Simulation summary

## GaSe (gallium selenide), 2D form
PET-MAD-S 1.6 (machine-learned potential) results
lowest optical-branch frequency at the BZ center (negative for an imaginary mode): 54.07 cm-1

## tetragonal HfZrSi2O8 [I-4m2, no. 119], +1.5% (001) biaxial strain
MACE-MPA-0 (machine-learned potential) results
lowest optical-branch frequency at the BZ center (negative for an imaginary mode): 157.8 cm-1

## rhombohedral YAlO3 (yttrium orthoaluminate) [R3, no. 146]
SevenNet-l3i5 (machine-learned potential) results
lowest optical-branch frequency at the BZ center (negative for an imaginary mode): 157.9 cm-1

## L12 NbRu3 [Pm-3m], -0.8% biaxial strain in the (001) plane
PBE+D3(BJ) results
lowest optical-branch frequency at the BZ center (negative for an imaginary mode): 146.5 cm-1

## tetragonal ordered HgS0.6Se0.4 [I-4m2, no. 119]
r²SCAN results
lowest optical-branch frequency at the BZ center (negative for an imaginary mode): 11.64 cm-1

## cubic TiMoRe2 [Fm-3m, no. 225]
PET-OMat-S (machine-learned potential) results
lowest optical-branch frequency at the BZ center (negative for an imaginary mode): 170.2 cm-1

## rhombohedral Sb2SSeTe [R3m, no. 160], -2.25% (0001) biaxial strain, out-of-plane dimension fixed
PBE+D3(BJ) results
lowest optical-branch frequency at the BZ center (negative for an imaginary mode): 52.57 cm-1

## Ni2InSb [Pmma]
PET-OMat-S (machine-learned potential) results
lowest optical-branch frequency at the BZ center (negative for an imaginary mode): 61.04 cm-1

## ZrSSe, 2D form, in-plane εxx = εyy = +1%
SevenNet-0 (machine-learned potential) results
lowest optical-branch frequency at the BZ center (negative for an imaginary mode): 115.9 cm-1

## trigonal Al6PAs2Sb3 [P3m1, no. 156]
GGA-PBEsol results
lowest optical-branch frequency at the BZ center (negative for an imaginary mode): 35.37 cm-1

## cubic InTe (indium monotelluride) [Fm-3m, no. 225], -2.4% (001) biaxial strain
GGA-PBEsol results
lowest optical-branch frequency at the BZ center (negative for an imaginary mode): 53.46 cm-1

## trigonal Sn6S5Se [P-3m1, no. 164]
MACE-MPA-0 (machine-learned potential) results
lowest optical-branch frequency at the BZ center (negative for an imaginary mode): -30.76 cm-1

## cubic Sn (tin) [Ia-3, no. 206]
GFN1-xTB (tight binding) results
lowest optical-branch frequency at the BZ center (negative for an imaginary mode): -33.27 cm-1

## CuAu-ordered InGaSb2 [P-4m2], +2% uniaxial strain along [110], other dimensions held
PET-OMat-S (machine-learned potential) results
lowest optical-branch frequency at the BZ center (negative for an imaginary mode): 41.52 cm-1

## monoclinic ThZr2O6 [C2/m, no. 12]
r²SCAN results
lowest optical-branch frequency at the BZ center (negative for an imaginary mode): 104.7 cm-1
one-third of the trace of the high-frequency dielectric tensor: 4.165
isotropically averaged refractive index n(λ → ∞): 2.041

## orthorhombic CoIrGeSi [Pmn2_1, no. 31]
MACE-MPA-0 (machine-learned potential) results
lowest optical-branch frequency at the BZ center (negative for an imaginary mode): 85.88 cm-1

## wurtzite CdO [P63mc]
GGA-PBE results
lowest optical-branch frequency at the BZ center (negative for an imaginary mode): 56.82 cm-1

## rhombohedral InGaS3 [R3c, no. 161], -3% (0001) biaxial strain
r²SCAN results
lowest optical-branch frequency at the BZ center (negative for an imaginary mode): 65.25 cm-1

## orthorhombic BaMgTi2O6 [Pmm2, no. 25]
GGA-PBE results
lowest optical-branch frequency at the BZ center (negative for an imaginary mode): 116.4 cm-1
one-third of the trace of the high-frequency dielectric tensor: 4.287
isotropically averaged refractive index n(λ → ∞): 2.071

## rhombohedral NaInO2 (sodium indate) [R-3m, no. 166]
PBE+D4 results
remark: doubtful
lowest optical-branch frequency at the BZ center (negative for an imaginary mode): 75.60 cm-1

## rhombohedral B2NSb [R3m, no. 160]
GGA-PBEsol results
lowest optical-branch frequency at the BZ center (negative for an imaginary mode): -51.50 cm-1

## TiSiO4 [Cmmm]
GGA-PBEsol results
lowest optical-branch frequency at the BZ center (negative for an imaginary mode): 86.65 cm-1

## trigonal S (sulfur) [P3_221, no. 154], +0.75% (0001) biaxial strain
PET-OMAD-S+D3(BJ) (machine-learned potential) results
lowest optical-branch frequency at the BZ center (negative for an imaginary mode): 38.30 cm-1

## orthorhombic Sc2YInN4 [Pmm2, no. 25]
PET-OMat-S+D3(BJ) (machine-learned potential) results
lowest optical-branch frequency at the BZ center (negative for an imaginary mode): 108.1 cm-1